trigonal Si$_2$SbAs$_3$O$_{14}$ [P3, #143] / SCAN (remark: doubtful: it includes the strain energy of another functional's geometry) / alloy formation enthalpy from the P63/m parent compounds SiSb$_2$O$_7$ and SiAs$_2$O$_7$: 9.618 meV atom⁻¹